First-principles data

K2CaZnF6 (P4/mmm, #123) by PET-MAD-S 1.6 (machine-learned potential) -> lowest optical-branch frequency at the BZ center (negative for an imaginary mode) -51.67 1/cm
GaIn3N4 (P-43m) by PBE -> lowest optical-branch frequency at the BZ center (negative for an imaginary mode) 117.9 1/cm
PbBi2SnO6 (P4/mmm, #123) by PET-OMat-S (machine-learned potential) -> lowest optical-branch frequency at the BZ center (negative for an imaginary mode) -197.5 1/cm
cubic perovskite potassium niobium oxide, on the lattice of AgNbO3 by PBEsol -> lowest optical-branch frequency at the BZ center (negative for an imaginary mode) -156.1 1/cm
ordered In0.5Ga0.5Se (P4/mmm, #123) by PBEsol -> lowest optical-branch frequency at the BZ center (negative for an imaginary mode) 50.77 1/cm
Al2O3 (aluminium oxide) (P3121, #152) by PBEsol -> lowest optical-branch frequency at the BZ center (negative for an imaginary mode) 105.8 1/cm, average high-frequency dielectric constant 2.790, static refractive index n(0) averaged over directions 1.670, Δn (n_e − n_o) 0.006 [experiment: Al2O3 (corundum, R-3c): refractive index = 1.77 (298 K); Al2O3 (phase not stated): electronic permittivity = 3.1 (from n squared); Al2O3 (sapphire, R-3c): size of the birefringence = 0.008 (single crystal, at 1053 nm)]
cuprite (dicopper oxide) by PBEsol -> lowest optical-branch frequency at the BZ center (negative for an imaginary mode) 64.57 1/cm
NaTiSSe (Pmm2) by SevenNet-0 (machine-learned potential) -> lowest optical-branch frequency at the BZ center (negative for an imaginary mode) 64.99 1/cm
ordered Hg0.5Zn0.5S (P3m1, #156) by PBE+D3(BJ) -> lowest optical-branch frequency at the BZ center (negative for an imaginary mode) 36.75 1/cm
LiBaGaF6 (P312, #149) by PET-MAD-S 1.6 (machine-learned potential) -> lowest optical-branch frequency at the BZ center (negative for an imaginary mode) 52.57 1/cm
As2Te3 (arsenic(III) telluride), ultrathin sheet by PBE+D3 -> lowest optical-branch frequency at the BZ center (negative for an imaginary mode) 37.57 1/cm
Ga5P2As2Sb (R3m, #160) by GFN1-xTB (tight binding) -> lowest optical-branch frequency at the BZ center (negative for an imaginary mode) 26.81 1/cm
zinc-blende indium(III) arsenide (F-43m, #216), -1% biaxial strain in the (001) plane by PET-OMat-S (machine-learned potential) -> lowest optical-branch frequency at the BZ center (negative for an imaginary mode) 200.8 1/cm
MgZnTe2 (P3m1) by PET-OMat-S+D3(BJ) (machine-learned potential) -> lowest optical-branch frequency at the BZ center (negative for an imaginary mode) 31.72 1/cm
CaCdF4 (P4/mmm, #123), +1.6% biaxial strain in the (100) plane by LDA (remark: doubtful) -> lowest optical-branch frequency at the BZ center (negative for an imaginary mode) 131.9 1/cm
KTlAl2Cl8 (Cmmm) by PET-MAD-S 1.6 (machine-learned potential) -> lowest optical-branch frequency at the BZ center (negative for an imaginary mode) -66.89 1/cm